Simulation summary

InGaZnO4 with an amorphous structure, O atom (bonded to 4 In; 3.07 Å from the defect) at an O vacancy (charge 0; the missing O was bonded to 1 In, 1 Ga and 2 Zn; nearest metals In at 1.7 Å, Ga at 1.7 Å, Zn at 2.4 Å, Zn at 2.8 Å and In at 3.6 Å) by HSE06 on r2SCAN geometries (remark: such values missed their lab check; a learned potential made the glass) → oxygen-17 quadrupolar coupling C_Q -2.30 MHz
monoclinic hafnia, nitrogen interstitial, chemical potentials referenced to the elemental phases by rev-vdW-DF2 with HSE06 band edges (remark: a lower state may be missing; not checked against measurements) → defect formation energy E^f for a mid-gap Fermi level 4.15 eV, equilibrium charge state for a mid-gap Fermi level -1 e
silicon (Si) in Fd-3m, periodically ordered alloy containing 1 Al_Si per 16 Si lattice sites, cell formula Si15Al, SG F-43m, charge 0, tensile axis [111], other σij = 0 by DFT-PBEsol (remark: not checked against measurements; earlier instabilities weren't tested) → ideal tensile strength σ_ideal at the first Cauchy stress maximum 19.1 GPa, engineering tensile strain at peak stress 20 %, relative change in theoretical tensile strength σth vs. the pure host -5.7 %
OH-terminated α-cristobalite SiO2(101) bearing 4.9 single Si–OH groups per square nanometer, Zr atom (in C4H14N3Zr; bonded to 3 N, and to 2 O of the surface) of the adsorbed product of the step O-Zr(NMe2)3* + NH3 → O-Zr(NH2)(NMe2)2* + HNMe2 (earlier: Zr(NMe2)4 binds at O-H and loses NMe2 as HNMe2), adsorption density 0.61 nm⁻² by r2SCAN ΔSCF on r2SCAN+rVV10 geometries (remark: its lab check passed, but had no case like this; its calibration, in a metal, may not carry over; the product may have lower forms; less sure for a transition metal in a compound) → Zr 3d5/2 XPS binding energy referred to the vacuum level of the surface before adsorption and calibrated to a single measured peak 186.24 eV
H-transfer step from adsorbed CH3C(CH3)C(CH3)CH3 to the Ru(0001) surface, CH3C(CH3)C(CH3)CH3* → CH3C(CH2)C(CH3)CH3* + H* by optB88-vdW//rev-vdW-DF2 (remark: not checked against measurements) → energy change of the surface reaction, each species adsorbed on its own -0.53 eV
bare molybdenum(110), reaction MoCl5 → MoCl4* + Cl* at a full inhibitor layer of pivalic acid (bound by tBuCOOH → C5H9O* + O* + ½ H2; 2.6 per nm²), cell footprint 1.54 nm² by optB88-vdW//r2SCAN+rVV10 (remark: not checked against measurements; other bonds change too; the inhibitors move aside, over an unknown barrier) → reaction energy from the separated reactants to the adsorbed products -1.75 eV